Computed values

PBEsol on HSE06 geometries gives an O vacancy with added F (charge -1; 0.7 Å into the orthorhombic Hf0.5Zr0.5O2 from the interface; nearest its centre are F at 0.0 Å, Hf at 2.1 Å and Zr at 2.2 Å) in a stack of orthorhombic Hf0.5Zr0.5O2(100)/amorphous SiO2 stack (remark: atoms' shifts narrowly missed their lab check; one small model of the interface; the alloy is an ordered stand-in) an initial-state O 1s BE shift due to the defect for the atom with the lower of 2 distinct values 3.1 Å from its center of -0.33 eV, an initial-state contribution to the defect-induced O 1s binding-energy shift ΔE_B of an individual atom 3.1 Å from the defect center (algebraically higher of 2 distinct shifts at that distance) of -0.17 eV and an initial-state contribution to the defect-induced Hf 4f binding-energy shift of an atom 3.1 Å from the defect's center of -0.10 eV.